Simulation summary

Calculations on the (110) facet of YNbO2(SeO3)2 (space group Cmce, no. 64) (terminated by 3 O, with 3 O and OSe beneath, from the bulk band edges) with hybrid DFT (HSE06) yield an ionization potential (IP) of 8.14 eV.

When GaP (F-43m) is measured, the ionisation energy is 5.86 eV. With hybrid DFT (HSE06), we obtain for the (21-30) facet of hexagonal GaP (GaP-terminated, with GaP beneath, from the bulk band edges) an ionization potential (IP) of 5.57 eV.

With DFT (r2SCAN), we obtain for the (11-21) surface of HoPdIn (space group P-62m) (ending in 2 Pd over 2 Ho) an E_vac − E_F of 3.64 eV.

Experiment gives TaS2 (phase not stated) a cohesive energy of 5.87 eV per atom. Calculations on 1T-TaS2 with r2SCAN+rVV10 yield a density of states at the Fermi energy including spin-orbit interaction of 0.51 per eV per atom and a binding energy per atom relative to free atoms (SOC included) of 5.85 eV atom⁻¹.

Calculations on the (110) surface of In2Te2S (space group Imm2) (ending in Te over In) with r2SCAN+rVV10 yield an occupied surface-state energy referenced to the valence band top of 0.14 eV and a half the trace of the surface stress tensor (tensile positive) of 0.1 N/m.

Calculations on the (2-10) facet of C18H16CdN14O2 (space group P-1, no. 2) (H-terminated, with H3N beneath) with r2SCAN+rVV10 yield a surface energy per unit area of 0.25 J m⁻².

With DFT (r2SCAN), we obtain for the (001) surface of Sc3As2 (space group Pnma) (ending in half a plane of As over Sc, Sc, As, Sc, Sc, As, Sc, Sc, 2 As, Sc and Sc) a half the trace of the surface stress tensor (tensile positive) of 0.5 N/m.

Calculations on H at an interstitial site (H_i) in Bi2ZnZrO6 (space group R3, no. 146) (at the defect's most favorable μ limit) with r2SCAN with HSE06 band edges yield a defect formation enthalpy with the Fermi energy at midgap of 0.56 eV.